First-principles data

Task: estimate the DFT-r2SCAN result for tetragonal ScPdSn2 in No. 123.
Answer: states at Fermi level with spin-orbit coupling 0.48 per eV per atom

Q: What does r2SCAN+rVV10 give for monoclinic Ca3Zn2Sb4 in No. 12?
A: The interband ε2 (0.5 eV) is 5.4, the interband ε2 (0.75 eV) is 2.7, the interband ε2 (1 eV) is 2.6, the interband ε2 (1.25 eV) is 2.7, the interband ε2 (1.5 eV) is 3.5 and the interband ε2 (2 eV) is 6.7.

Task: estimate the DFT-HSE06 result for monoclinic C12H10CrO6 in No. 4.
Answer: computed least direct gap 3.25 eV and computed band gap with spin-orbit coupling 3.22 eV

Q: What does DFT-HSE06 give for Sn3Te2Cl2 in C2/m?
A: The computed band gap is 0.39 eV.

Task: estimate the DFT-r2SCAN result for tetragonal Sc2PtAu in No. 123.
Answer: electrons per atom (filled shells, Sc 3d) 1.8, band centre from the Fermi level (filled shells, Sc 3d) -2.77 eV, electrons per atom (filled shells, Pt 5d) 9.0, band centre from the Fermi level (filled shells, Pt 5d) -3.83 eV, electrons per atom (filled shells, Au 5d) 9.6 and band centre from the Fermi level (filled shells, Au 5d) -5.17 eV

Q: What does DFT-r2SCAN give for orthorhombic Sc4SnGeC in No. 63?
A: The colour CIELAB (L*) is 75, the colour CIELAB (a*) is 0.00, the colour CIELAB (b*) is 6 and the colour CIELAB (C*) is 6.

Q: What does DFT-r2SCAN give for Ca2Rh3GaGe4 in P-4m2?
A: The reflectance (450 nm) is 46 %, the reflectance (550 nm) is 49 %, the reflectance (633 nm) is 56 % and the reflectance (650 nm) is 59 %.

Q: What does DFT-r2SCAN give for orthorhombic PrZn3 in No. 62?
A: The colour CIELAB (L*) is 79, the colour CIELAB (a*) is 3, the colour CIELAB (b*) is -1 and the colour CIELAB (C*) is 3.

Q: What does DFT-r2SCAN give for monoclinic CsZnH3 in No. 14?
A: The distance to the next valence band is 0.16 eV.

Q: What does DFT-r2SCAN give for orthorhombic CaCu4Si2 in No. 65?
A: The colour CIELAB (L*) is 77, the colour CIELAB (a*) is 4, the colour CIELAB (b*) is 9 and the colour CIELAB (C*) is 10.

Task: estimate the DFT-r2SCAN result for rhombohedral Y3ZrNi8 in No. 160.
Answer: interband ε2 (0.5 eV) 65, interband ε2 (0.75 eV) 86, interband ε2 (1 eV) 49, interband ε2 (1.25 eV) 37, interband ε2 (1.5 eV) 37 and interband ε2 (2 eV) 25

Q: What does r2SCAN+rVV10 give for Cs2PuO2Cl4 in C2/m?
A: The sizes of spin moments (with spin-orbit coupling, Pu) is 1.49 μB and the net spin moment (with spin-orbit coupling) is 1.87 μB per formula unit.

Task: estimate the DFT-r2SCAN result for KLiU2S5 in I4/mcm.
Answer: electron mass (in the ab plane) 6.9 m_e and electron mass (along c) 49 m_e

Q: What does r2SCAN+rVV10 give for BaP4Te2 in Pnma?
A: The mean Bader basin volume (Ba) is 27.9 Å³, the mean Bader basin volume (P) is 20.9 Å³ and the mean Bader basin volume (Te) is 39.6 Å³.

Q: What does DFT-r2SCAN give for hexagonal Zr6VSb2 in No. 189?
A: The quadrupole coupling size (Sb) is 22.8 MHz and the highest NQR line (Sb) is 6.74 MHz.

Q: What does DFT-HSE06 give for orthorhombic Pb2BiIrO8 in No. 65?
A: The sizes of the largest moments within atomic spheres (Ir) is 0.53 μB.